Sc3Ir3Co3Al2In (Imm2, No. 44)
functional: r2SCAN+rVV10
theoretical electronic band gap: 0.0 eV

NbV3Ni8 (Immm, No. 71), +1% biaxial strain in the (001) plane
functional: LDA
electronic DOS in a window of about ±0.4 eV centered on the Fermi energy: 0.799 states/eV per atom

Sc2InN (R-3m, No. 166)
functional: r²SCAN
theoretical electronic band gap: 0.0 eV

Hf4ON (Cmmm)
functional: r²SCAN
theoretical electronic band gap: 0.0 eV